Calculated properties

Within RPBE//rev-vdW-DF2, the reaction Al(CH3CH(CH2)CH3)(Cp)* → Al(Cp)* + CH3CH(CH2)CH3* on Al-terminated Al3Ta(110) (remark: this method puts whole depositions too far uphill) is found to have a ΔEr (each adsorbed species calculated separately) of 0.00 eV. Within r2SCAN, silicon dangling bond with two Si neighbors and one O neighbor, near the interface of a HfO₂/SiO₂ bilayer on Si(001) (0.5 Å into the Si from interface 4, the lower (001) face of Si against SiO2, total charge 0, reaction: Si• + H2 → Si-H + H) (remark: one path at one site in one model; the released atom ends up bonded, not free; the same calculation in HSE06 missed its lab check) is found to have an EIS relative to neutral DB + H₂(g) of -0.18 eV, a transition-state energy relative to the isolated neutral dangling bond and gas-phase H₂ of 0.84 eV and a reaction energy from isolated reactants to isolated products of 1.02 eV. Within r²SCAN+rVV10, the tetragonal (P42/nmc) phase of Hf₀.₅Zr₀.₅O₂ doped with Sc on 6.25% of cation sites, with 1.56% of the O sites vacant for charge compensation (in-plane cell vectors of the polar phase's (111) plane scaled by -2% biaxial strain, own orientation of lowest energy, one special quasi-random Hf₁₅Zr₁₅Sc₂O₆₃ cell) (remark: the tetragonal cell is distorted, and is tetragonal only on average) is found to have a crystal density of 8.011 g/cc and an effective infrared-active mode frequency of 243 cm⁻¹. Within PBE0-D3(BJ)/SMD//B3LYP-D4, the aqueous oxidation of the Si-As bond of SiH2(OH)-AsH2 (a cluster model of arsenic-doped silicon) by HO2⁻ (3 further explicit waters, etchant at 1 mol/L, multistep oxidation) (remark: this method missed its lab check; the change with temperature is unreliable) is found to have a lg(k/s⁻¹) per bond from Eyring theory at 80 °C and c(etchant) = 1 mol/L of 6.5. Au on Si's site next to N on Si's site in diamond cubic Si (Fd-3m) (charge 0, spin 1, about C3v symmetry, nucleus: N with 3 Si at 1.85 Å, part of the defect, 2.97 Å from the atom with the most spin) was studied in r²SCAN on HSE06 geometries (remark: the ground state is unsure; in a test radical the isotropic part was over 25% off the all-electron value), where its isotropic ¹⁴N hfcc equals 0.50 MHz and its b(¹⁴N) in A∥ = a + 2b equals -0.16 MHz. Within rev-vdW-DF2, *Ti(NH₃)Cl → *Ti(NH₂)Cl + *H on the N/Ti-terminated TiN(100) facet (remark: this method missed its lab check) is found to have a forward barrier Ea,fwd, referenced to the adsorbed reactant of 0.39 eV. Within HSE06+rVV10 on r²SCAN+rVV10 geometries, one In atom on a free-standing octahedral (1T) ZrS₂ monolayer missing one S atom from the upper face and a nearest S atom from the lower face (remark: the same calculation in r2SCAN+rVV10 missed its lab check; the empty opening is metastable) is found to have an adsorption energy at the most stable site, relative to the isolated atom (positive = bound) of 2.31 eV, a saddle-point energy for permeation relative to the free atom of -1.23 eV, an energy of the most strongly bound site measured from the adatom state on the pristine sheet of 0.11 eV and an energy of the penetration transition state referenced to the adatom on the pristine sheet of 1.19 eV. Within PBEsol, polar orthorhombic (Pca21) Hf₀.₅Zr₀.₅O₂ with Ce on 12.5% of the cation sites (zero external stress, one special quasi-random Hf₁₄Zr₁₄Ce₄O₆₄ cell, domain-wall-free switching with interchange of the spacer and polar layers) (remark: not checked against measurements) is found to have an end-point energy difference of the switching path (final minus initial) at fixed dopant arrangement of 4.7 meV per formula unit and a Psp (half the switching charge along c) of 48.3 μC/cm2. Within r2SCAN, the nearest metal to an H on metal at interstitial H (charge -1) in a-InGaZnO (In:Ga:Zn = 2:1:3) (remark: such values missed their lab check; a learned potential made the glass; some sites aren't minima in HSE06; most sites probably have a lower form) is found to have a ⁶⁷Zn nuclear quadrupole coupling constant C_Q (mean absolute value, 4 sites with Zn in that position) of 24.7 MHz, a lowest absolute value of C_Q(⁶⁷Zn) across 4 Zn-occupied sites of 16.0 MHz, a largest absolute ⁶⁷Zn NQCC (C_Q) of 4 sites with Zn in that position of 37.9 MHz and a 1σ spread in the magnitude of C_Q(⁶⁷Zn) across 4 Zn sites of 9.6 MHz. Within PBE0-D3(BJ) on r²SCAN+rVV10 geometries, one Kr atom in a-Si₄O₅N₂ (at the minimum-energy site of one simulation cell, centre 3.17 Å from the closest atom of the guest-free glass, closest contact Kr···O = 3.21 Å) (remark: not checked against measurements; a learned potential made the glass) is found to have an E(host + dissolved gas) − E(host) − E(free gas) of -0.27 eV. Within PBE0-D3(BJ)//ωB97X-D3(BJ), gaseous SnCl4(PMe3) (name: tetrachloro(trimethylphosphine)tin) (remark: not checked against measurements) is found to have a vertical ionization energy of 9.41 eV, an IE_ad (cation made up of loosely associated fragments) of 8.19 eV, an E(neutral) − E(anion) with both at the neutral equilibrium geometry of 0.81 eV, an adiabatic electron affinity EA_ad of 1.93 eV and an anion vertical electron detachment energy (VEDE) of 3.30 eV. The reaction Hf(NMe2)4 → HfC4H12N2* + C2H6N* + C2H6N* (Hf(NMe2)4 = tetrakis(dimethylamido)hafnium) at a full inhibitor layer of butanethiol (bound by BuSH → C4H9S* + H*; 0.7 per nm²) on dehydrated amorphous SiO₂ with 1.4 free OH groups per nm² and strained, exposed Si atoms (at a gas pressure of 10 Pa, in a 1.45 nm² simulation cell) was studied in transition-state theory on ωB97M-V//r²SCAN+rVV10 (remark: not checked against measurements; an unconfirmed saddle; one patch of a glass that a learned potential made; the product can fall back, so it assumes a further step that takes 1 s; the slab has a lower form; with estimated vibrations), where its log10 of the net rate per site in s⁻¹ at 150 °C, ignoring competing reactions equals 0.1, its log10 of the net rate per site in s⁻¹ at 250 °C, ignoring competing reactions equals -0.2 and its log10 of the net rate per site in s⁻¹ at 350 °C, ignoring competing reactions equals -3.1. Zn_Ta in ferroelectric lithium tantalate was studied in r2SCAN, where its number of unpaired spins in charge state -2 equals 1 and its number of unpaired spins in charge state -3 equals 0.0. Within rev-vdW-DF2, the splitting of adsorbed SiFI₂ into adsorbed SiFI and one iodine adatom on the silicon-terminated (101̄1) plane of hexagonal MoSi₂ (remark: this method missed its lab check; an adsorbate has partly split; the surface itself rearranges) is found to have a forward barrier Ea,fwd, referenced to the adsorbed reactant of 0.18 eV. Within HSE06, O on N's site next to P on Si's site in beta-Si3N4 (P63/m) (charge +1, spin 1/2, on the N site with 3 Si at a mean 1.73 Å, about Cs symmetry, nucleus: N with 1 P at 1.65 Å and 2 Si at 1.78 Å, 1.65 Å from the atom with the most spin) (remark: this charge is never the stable one) is found to have a ¹⁴N A-tensor eigenvalue of smallest magnitude of -0.14 MHz, a nitrogen-14 hyperfine interaction tensor eigenvalue with the middle absolute value of -0.31 MHz, a largest-magnitude principal value of the ¹⁴N hyperfine tensor of 23.1 MHz and a part of the ¹⁴N hyperfine constant a_iso due to core-electron spin polarization of -7.59 MHz. Al_Ta in a-Ta₅₀C₂₅N₂₅ (site-averaged) was studied in RPBE on r²SCAN geometries (remark: not checked against measurements; a learned potential made the glass), where its substitution energy with bulk Al and bulk Ta as reference states equals 1.01 eV. One CH4 molecule in hydrogenated amorphous silicon carbonitride (SiCN:H) with 39% H (modelled as Si36N22C28H54) (at one cell's bottleneck, in a ring of 12 Si, 5 C and 7 N atoms, centred 1.4 Å from the nearest atom of the undisturbed glass, closest contact H to H 1.85 Å) was studied in r²SCAN on r²SCAN+rVV10 geometries (remark: not checked against measurements; the glass is a bond-switching model), where its Ea for permeation (highest transition state on the easiest route through the glass vs. the free gas) equals 2.08 eV and its diffusion energy barrier ΔE_diff (top of the easiest pathway through the glass, with the lowest-energy site as zero) equals 2.19 eV. Within r²SCAN with semicore states, an In atom (bonded to 4 O at 2.01 to 2.10 Å) in amorphous In-Ga-Zn oxide (In:Ga:Zn = 1:1:4) (defect-free, quenched sample 1) (remark: such values missed their lab check, which had only other elements; a learned potential made the glass) is found to have a C_Q (e²qQ/h) of ¹¹⁵In of -151 MHz. a pair of neutral F and Zr atoms in vacuum (lowest potential curve found, separated-atom asymptote set to zero) was studied in scalar-relativistic LDA (remark: not checked against measurements), where its interatomic potential energy U(r) at r = 1 Å equals 43.15 eV, its interatomic potential energy U(r) at r = 1.1 Å equals 23.77 eV, its interatomic potential energy U(r) at r = 1.2 Å equals 11.43 eV, its interatomic potential energy U(r) at r = 1.3 Å equals 3.378 eV, its interatomic potential energy U(r) at r = 1.4 Å equals -1.734 eV and its interatomic potential energy U(r) at r = 1.5 Å equals -4.847 eV. A Zn atom (bonded to 4 O at 1.96 to 2.02 Å) in amorphous Ga-Zn oxide (Ga:Zn = 1:5) (defect-free, quenched sample 1) was studied in r²SCAN with semicore states (remark: such values missed their lab check; a learned potential made the glass), where its ⁶⁷Zn NMR quadrupolar coupling parameter C_Q equals 17.0 MHz. Within r²SCAN+rVV10//rev-vdW-DF2, the reaction CH3CH(CH3)NCCHNC(CH3)CH3* → CH3CH(CH3)NCCH* + CH3C(CH3)N* on Co/Si-terminated CoSi(100) (remark: the same calculation in rev-vdW-DF2 missed its lab check; the barrier may be too low, as DFT didn't follow the whole path; the slab's lower magnetic state isn't used) is found to have a forward barrier Ea,fwd, referenced to the adsorbed reactant of 1.48 eV and an Ea,app (from the gas-phase reactant) of -2.59 eV. Within transition-state theory with Eckart tunneling on PW6B95-D3(BJ)//ωB97X-D3(BJ), the gas-phase abstraction Ir(EtCp)(chd) + CH3 → Ir(cyclo[C(CH2CH2)CHCHCHCH])(chd) + CH4 (chd: 1,3-cyclohexadiene) (remark: not checked against measurements) is found to have a log₁₀[k∞(100 °C)/(cm³ molec⁻¹ s⁻¹)] of -19.0, a log₁₀[k∞(200 °C)/(cm³ molec⁻¹ s⁻¹)] of -18.0, a log₁₀[k∞(300 °C)/(cm³ molec⁻¹ s⁻¹)] of -17.3 and a log₁₀[k∞(400 °C)/(cm³ molec⁻¹ s⁻¹)] of -16.7. Within scalar-relativistic LDA, a pair of neutral O and Ru atoms in vacuum (lowest-lying state found, unrestricted orbitals) (remark: unlike r2SCAN's) is found to have a N↑ − N↓ at 0.6 Å separation of 0.00, a N↑ − N↓ at 1.3 Å separation of 0.00 and a N↑ − N↓ at 1.5 Å separation of 2. the gas-phase dissociative electron attachment e⁻ + RhCp(CO)(PH3) → Rh(CO)(PH3) + Cp⁻ was studied in r²SCAN-D4//ωB97X-D3(BJ) (remark: not checked against measurements), where its thermochemical threshold Eth(0 K) equals 1.98 eV. molybdenum cluster (4 atoms) on α-phase Al₂O₃(0001) (fluorinated, 15.3 μ-F per nm²) (lowest-lying isomer found, unreacted with the support) was studied in rev-vdW-DF2 (remark: the same calculation in r2SCAN+rVV10 missed its lab check), where its energy per atom to break the cluster up completely into isolated adatoms on the surface equals 2.82 eV, its single-atom removal energy, referenced to an isolated adatom on the surface equals 4.31 eV, its energy per metal atom referenced to the bulk phase of the metal equals 3.79 eV, its per-atom atomization energy of the supported cluster, to free atoms and the bare surface equals 2.97 eV and its energy required to break up into separate 2- and 2-atom clusters on the surface equals 2.47 eV. Within ωB97X-D3(BJ), the transition state for the gas-phase protolysis reaction HfF₄ + HCOOH → Hf(HCOO)F₃ + HF (on the singlet surface) is found to have a length of the developing hydrogen–fluorine bond of 0.99 Å and a Mayer bond index for the forming H-F bond of 0.77. Within HSE06, the tetragonal (P42/nmc) phase of HfO₂ doped with Dy on 18.8% of cation sites, with 4.69% of the O sites vacant for charge compensation (fully relaxed, single Hf₂₆Dy₆O₆₁ SQS) (remark: the same calculation in r2SCAN+rVV10 missed its lab check; the tetragonal cell is distorted, and is tetragonal only on average; nearer to cubic than to tetragonal) is found to have a direction-averaged clamped-strain static permittivity of 27.9, a smallest eigenvalue of the static εr tensor at zero strain change of 25.3, an intermediate principal value of the clamped static dielectric tensor of 25.5 and a largest principal static dielectric constant at fixed strain of 32.8. Within r²SCAN+rVV10, the clean NiAl(110) surface after uptake of 4.3 Cl atoms/nm² (surface unit cell of 0.92 nm²) (remark: this method missed its lab check on level shifts) is found to have a work function Φ of 4.90 eV and a work function shift with respect to the unmodified surface of 0.03 eV. the gas-phase reaction TaMeCl4 → TaMeCl3 + Cl was studied in a collision-limit estimate on CCSD(T)//PBE0-D3(BJ) (remark: not checked against measurements), where its log10(k∞,max/s⁻¹) at 200 °C equals -23.2, its log10(k∞,max/s⁻¹) at 300 °C equals -16.1 and its log10(k∞,max/s⁻¹) at 400 °C equals -11.1. Within transition-state theory on r²SCAN+rVV10 (no better than guessing on published processes), the initial uptake of MoCl5 after the inhibitor aniline (100 Pa; a layer with a one-molecule gap in each cell wherever it stays) on bare Mo(110) versus amorphous SiO2 with 4.1 F per nm² (P_prec = 10 Pa) (remark: this method missed its lab check on sticking probabilities; first steps on ideal surfaces, not a film's selectivity; one patch of a glass that a learned potential made; the limits are for a further step that takes 1 s or no time; the slab has a lower form; this approach missed its lab check on selectivity; uptake on Mo(110) may be too high) is found to have a lower limit of log10 of the uptake rate on Mo(110) over that on fluorinated SiO2 (250 °C) of 10.7, a lower limit of log10 of the uptake rate on Mo(110) over that on fluorinated SiO2 (400 °C) of 9.4, a lower limit of log10 of the uptake rate on Mo(110) over that on fluorinated SiO2 (550 °C) of 8.6, a upper limit of log10 of the uptake rate on Mo(110) over that on fluorinated SiO2 (250 °C) of 13.8, a upper limit of log10 of the uptake rate on Mo(110) over that on fluorinated SiO2 (400 °C) of 14.8 and a upper limit of log10 of the uptake rate on Mo(110) over that on fluorinated SiO2 (550 °C) of 15.4. Within r²SCAN+rVV10//rev-vdW-DF2, the elementary step BHCl* + * → BCl* + H* on Rh(211) (remark: the same calculation in rev-vdW-DF2 missed its lab check; the slab's lower magnetic state isn't used) is found to have a forward barrier Ea,fwd, referenced to the adsorbed reactant of 0.03 eV. Within PBEsol, the Ru monomer at an A step (square microfacet) on Ru(0001), with In at every third edge site (remark: the same calculation in r2SCAN+rVV10 missed its lab check on barriers; the adatom is metastable, as it's lower once it enters or rearranges the surface; the added element's arrangement is assumed) is found to have an upper-terrace diffusion barrier (hopping) of 0.873 eV, a hop barrier for an adatom attached at the step's foot, moving along the step of 1.662 eV, a hopping barrier for interlayer transport down the step, measured from the upper-edge site of 1.102 eV, a ΔEES for the hopping mechanism, ETS(descent) − ETS(terrace) of 0.546 eV, an interlayer diffusion barrier by the exchange (push-out) mechanism, from the upper step edge of 0.510 eV and an excess energy of the exchange-descent transition state over the terrace-diffusion transition state of -0.045 eV.